Calculations on ordered Hf0.5Zr0.5O2 (Cmmm, no. 65) (-1% biaxial strain in the (001) plane) with PBE0@PBE yield a theoretical energy band gap of 6.48 eV.